First-principles data

cubic Y2O3, V_{O}-Al_{Y} associate, charge -2, on the Y site with 6 O at 2.25 to 2.33 Å, atom: Al with 2 O at 1.83 Å, part of the defect
functional: r2SCAN meta-GGA
remark: the vacancy's electrons may be shared out unevenly
Bader charge of Al (ground state): 0.41 e

amorphous indium gallium zinc oxide with an atomic ratio of In:Ga:Zn = 1:3:2, In atom (with a share of the trapped electrons; neighbours O at 2.09, 2.11 and 2.25 Å; nearest metal Zn at 2.56 Å; 2.18 Å from the defect) at an O vacancy holding one H (charge -1; as H on metal; the missing O was bonded to 2 In, 1 Ga and 1 Zn; nearest metals Ga at 2.1 Å, In at 2.2 Å, Zn at 2.2 Å, In at 2.4 Å and Zn at 3.2 Å)
functional: r2SCAN ΔSCF
remark: not checked against measurements; a learned potential made the glass; it may ionize in a larger cell; metals trap two of the electrons, and in HSE06 such forms are almost never as stable as charge +1; without the cell's charged background, about 0.2 eV higher per unit of positive charge
core-level In 3d binding-energy shift (relative to its element's mean in the defect-free film): -0.89 eV

HfZrO4 (Pc), Al on Zr's site next to Ti on Hf's site, polar orthorhombic phase, Hf and Zr in alternate (001) planes, charge -2, spin 1/2, about C1 symmetry, nucleus: Zr with 7 O at 2.05 to 2.23 Å, 3.4 Å from the atom with the most spin
functional: r2SCAN on HSE06 geometries
remark: hardly checked against measurements for such a metal; the isotropic part is numerically unsure by about 3 MHz; the isotropic part lacks core polarization; in a test radical the isotropic part was over 25% off the all-electron value
isotropic ⁹¹Zr hyperfine coupling a: -5.66 MHz

the first transition state in the aqueous cleavage of the Si-O bond of Si(CH3)2(OH)-OSi(OH)3 (a cluster model of a low-k organosilicate) by HF2⁻ with NH4⁺, 3 further explicit waters, etchant at 1 mol/L, its parts already together, associative path; at this point: Si-F forms
functional: ωB97M-V/SMD//B3LYP-D4
Si-O Wiberg bond order (bond to the leaving group): 0.72
intrinsic atomic orbital charge on the central Si: 1.69 e
intrinsic atomic orbital charge on the leaving O: -1.00 e
Si-F Wiberg bond order (forming bond): 0.19

α-Al2O3, Hf_{Al}-C_{Al} associate, q = +1, S = 1/2, approximately C3 symmetry
functional: HSE06 hybrid DFT
remark: this charge is never the stable one
net spin on all the Al atoms: 0.04 electrons
net spin on all the C atoms: 0.68 electrons
net spin on all the Hf atoms: 0.00 electrons
net spin on all the O atoms: 0.28 electrons

polar Pca2₁ ZrO2 containing Be on 3.12% of cation sites together with compensating O-site vacancies on 1.56% of O sites, film orientation (001), biaxial strain 0%, one Zr31BeO63 SQS, switching path: uniform, via Pbcm, oxygen through the cation planes
functional: HSE06 on r2SCAN+rVV10 geometries
remark: not checked against measurements
switching barrier: 175.4 meV per formula unit

hexagonal Ta5N6 (tantalum nitride) (P63/mcm, no. 193), Re_{Ta}, energetically preferred site among the inequivalent ones
functional: PBEsol on r2SCAN geometries
remark: not checked against measurements
solution energy (against bulk Re and bulk Ta): 2.98 eV

hydroxylated wurtzite ZnO(0001) (5.6 nm⁻² bridging OH), etch step *Zn + *OH + HF(g) + H2O(g) → *Zn-F + H2O(g) + H2O(g) (HF turning OH into H2O, with H2O as the proton's relay), A_cell = 1.08 nm²
functional: r2SCAN+rVV10
remark: not checked against measurements; the polar slab has an unscreened field
reaction energy (from the separated reactants to the separated products, at the best site found): -0.50 eV

a-In-Ga-O (cation ratio In:Ga = 1:5), O atom (neighbours Ga at 1.78 Å (which has 4 O), Ga at 1.78 Å (4 O)), pristine, quenched model 6, 1 eV broadening, energies calibrated against the measured ZnO peak
functional: r2SCAN with a full core hole
remark: such values missed their lab check; a learned potential made the glass
onset of the O K-edge absorption (where the cross-section reaches 0.25 Mb): 531.53 eV
centroid of the O K-edge absorption (over 528 to 548 eV): 538.33 eV
peak energy of the O K-edge absorption (1st of 3 peaks): 534.1 eV
peak energy of the O K-edge absorption (2nd of 3 peaks): 536.5 eV
peak energy of the O K-edge absorption (3rd of 3 peaks): 540.9 eV

α-cristobalite SiO2(101) with 4.9 single silanols per nm², band of the O-H stretch of OH bonded to Hf and Si (one mode per cell) at the reacting site after the step O-H* + Hf(NEt2)4 → O-Hf(NEt2)3* + HNEt2, 1.6 nm² cell
functional: r2SCAN+rVV10
remark: the product may have lower forms
mean length of the stretching bonds: 0.968 Å
Cartesian force constant between the bond's two atoms (along the bond): 46.4 eV/Å²

LiF(100) surface, ligand transfer F* + Hacac → acac* + HF, which hands acac to a top Li atom (originally bonded to 5 F), 1.18 nm² slab cell
functional: HSE06-D3(BJ)//r2SCAN+rVV10
remark: r2SCAN+rVV10 missed its lab check on barriers; a higher saddle may lie on the way; a lower path may exist; other bonds change too; the barrier may be largely the molecule's release from another site; the saddle may be that of another motion
reverse barrier (from the adsorbed products): 0.30 eV

wet-etch step in which aqueous HF2⁻ and NH4⁺ together break the In-O bond of the In2O3 model In(OH)2(H2O)-OIn(OH)2(H2O), 3 additional explicit water molecules, 1 M preassociated etchant, incoming ligand binds to the metal first
functional: PBE0-D3(BJ)/SMD//B3LYP-D4
remark: this method missed its lab check; includes the metal's uptake of water; the metal may hold too few waters; forms with a further bridge, which can be much lower, were left out
Gibbs energy of the reactant complex relative to the separated reactants (25 °C): -65.4 kJ/mol
Gibbs energy of the first intermediate relative to the separated reactants (with the bond whole and a new group other than water on the metal, 25 °C): -67.6 kJ/mol
Gibbs energy of the second transition state relative to the separated reactants (In-F forms, 25 °C): -41.4 kJ/mol
Gibbs energy of the second intermediate relative to the separated reactants (with the bond whole and a new group other than water on the metal, 25 °C): -70.7 kJ/mol
Gibbs energy of the third transition state relative to the separated reactants (In-O breaks, 25 °C): -45.1 kJ/mol